Q: What does DFT-LDA give for polar orthorhombic HfO2 with Ti substituting for 6.25% of the cations ((111) film, -1% biaxial strain, Hf30Ti2O64 SQS cell, homogeneous polarization switching with polar and spacer layers interchanged) (remark: not checked against measurements)?
A: The polarization reversal barrier is 96.4 meV per formula unit, the relative energy of the reversed state (initial state = 0, dopants not redistributed) is 0.0 meV per formula unit and the c-axis spontaneous polarization, half the polarization change on switching is 59.9 μC/cm².

Task: estimate the ωB97M-V//r2SCAN+rVV10 with a CCSD(T) cluster correction result for the reaction O-H* + Si2H6 → O-SiH2(SiH3)* + H2 on methyl-terminated amorphous SiO2 with residual OH (2.8 Si-CH3 and 1.4 OH per nm²), a model of SiOCH (1.45 nm² periodic slab model) (remark: not checked against measurements; one patch of a glass that a learned potential made; the slab may have a lower form).
Answer: ΔEr for forming the adsorbed products from the non-interacting reactants -1.15 eV, overall reaction energy, separated reactants to separated products -1.09 eV and energy required to desorb the gaseous product 0.06 eV

Q: What does scalar-relativistic LDA give for an isolated pair of neutral Se and Sn atoms (lowest electronic state found, classical scattering by the repulsive part of the potential, by centre-of-mass energy) (remark: not checked against measurements)?
A: The MTCS at 100 eV is 4.70 Å², the MTCS at 300 eV is 3.02 Å², the MTCS at 1000 eV is 1.71 Å² and the MTCS at 3000 eV is 0.890 Å².

Task: estimate the optB88-vdW//r2SCAN+rVV10 result for trimethylaluminium adsorbed on clean copper (111) surface (0.88 nm² periodic slab model) (remark: not checked against measurements).
Answer: adsorption energy for molecular (undissociated) adsorption, negative if favorable -0.77 eV

Q: What does scalar-relativistic PBE0 give for an isolated pair of neutral Li and Ag atoms (lowest electronic state found, classical scattering by the repulsive part of the potential, by centre-of-mass energy) (remark: not checked against measurements)?
A: The MTCS at 100 eV is 2.02 Å², the MTCS at 300 eV is 1.05 Å², the MTCS at 1000 eV is 0.456 Å² and the MTCS at 3000 eV is 0.182 Å².

Q: What does r2SCAN+rVV10 give for initially bare TiN(100), after adsorbing 5.6 H per nm² (0.71 nm² cell) (remark: a rebuilt layer, which a real surface needn't reach)?
A: The number of back bonds broken in the simulation cell is 3.

Q: What does HSE06 on r2SCAN geometries give for a Zn atom (neighbours O at 1.93, 1.95, 2.03, 2.27 and 2.37 Å; nearest metal Zn at 2.99 Å; 3.49 Å from the defect) at an O vacancy (charge +1; the missing O was bonded to 1 In, 1 Ga and 2 Zn; nearest metals Ga at 1.8 Å, In at 2.0 Å, Zn at 2.1 Å, Zn at 2.1 Å and Zn at 3.5 Å) in a-InGaZnO (In:Ga:Zn = 1:3:6) (remark: not checked against measurements; a learned potential made the glass; the isotropic part lacks core polarization; this form is never the stable one in HSE06)?
A: The isotropic value of the ⁶⁷Zn hyperfine A tensor is 14.2 MHz, the ⁶⁷Zn hyperfine coupling Axx (smallest-magnitude principal value) is 13.5 MHz, the ⁶⁷Zn HFC tensor principal value of intermediate magnitude is 13.6 MHz and the principal ⁶⁷Zn HFCC (largest in magnitude) is 15.5 MHz.

Q: What does transition-state theory on optB88-vdW//r2SCAN+rVV10 give for the reaction Ru(chd)(CO)3 → C9H7O3Ru* + H* (by C-H scission; Ru(chd)(CO)3 = tricarbonyl(1,3-cyclohexadiene)ruthenium) at a full inhibitor layer of acetic acid (bound by AcOH → C2H3O2* + ½ H2; 7.6 per nm²) on clean ruthenium (0001) surface (at a gas pressure of 10 Pa, in a 1.57 nm² simulation cell) (remark: not checked against measurements; a surface atom is drawn up, over an unknown barrier; from a constrained structure, not a true saddle; the final products' energy is unknown; the inhibitors move aside, over an unknown barrier; with estimated vibrations)?
A: The log10 of the net rate per site in s⁻¹ at 150 °C, for this reaction in the absence of competing ones is -64.3, the log10 of the net rate per site in s⁻¹ at 250 °C, for this reaction in the absence of competing ones is -52.7 and the log10 of the net rate per site in s⁻¹ at 350 °C, for this reaction in the absence of competing ones is -44.9.